PBE predicts that the C2 Nb1 V1(1 1 0) surface (P4/mmm) (4.4 Å film) has an electronic density of states near the Fermi level (within about 0.2 eV) of 0.499 states/eV per atom.
PBEsol gives the (010) surface of MoSi2C3 (Imm2) (19.2 Å film) an electronic density of states near the Fermi level (within about 0.2 eV) of 0.408 states/eV per atom.
PBEsol predicts that the Ge1 Si3 Ta1 W1(0 1 0) surface (Amm2) (4.6 Å film) has an electronic density of states near the Fermi level (within about 0.2 eV) of 0.802 states/eV per atom.
PBEsol gives a film, in (111) orientation, of Ir1 Si2 (about 10 Å thick, with Ge for the outermost Si) an electronic density of states near the Fermi level (within about 0.2 eV) of 0.504 states/eV per atom.
LDA predicts that the Cu6 Ni1(1 0 0) surface (C2/m) (12.6 Å film) (remark: doubtful: the k-mesh, or the interpolation on it, may be too coarse) has an electronic density of states near the Fermi level (within about 0.2 eV) of 0.448 states/eV per atom.
PBEsol gives the Mo2 W3(0 1 0) surface (Fmmm) (6.7 Å film) an electronic density of states near the Fermi level (within about 0.2 eV) of 0.960 states/eV per atom.
WC predicts that the theta-Al$_2$Cu(1 0 1) surface (7.5 Å film) has an electronic density of states near the Fermi level (within about 0.2 eV) of 0.363 states/eV per atom.
PBE+D3(BJ) gives orthorhombic Ag$_3$Sn an electronic density of states near the Fermi level (within about 0.2 eV) of 0.277 states/eV per atom.